Computed values

## CaNiSi2 (P63/mmc)
HSE06 results
theoretical energy band gap: 0.00 eV

## SrCuFeCoF8 (Cmm2, No. 35)
PBEsol results
theoretical energy band gap: 0.00 eV

## Ti3MoN2 (C2/m, No. 12)
HSE06 results
theoretical energy band gap: 0.00 eV

## CaHgBr2 (R-3m, No. 166)
PBEsol results
theoretical energy band gap: 3.08 eV

## TaNiP (Pnma), (100) surface, 12.1 Å film
PBEsol+DMFT results
theoretical energy band gap: 0.00 eV

## Y3CuAl3Ge2 (P-62m, No. 189)
r2SCAN-L results
theoretical energy band gap: 0.00 eV

## CoSb2O3Br2 (P-1, No. 2), atomically thin sheet, number of layers: 1
HSE06 results
remark: not the ground state
theoretical energy band gap: 3.48 eV

## PdNi, (11-20)-oriented film, around 8 angstroms thick, outermost palladium swapped out for ruthenium
HSE03 results
theoretical energy band gap: 0.00 eV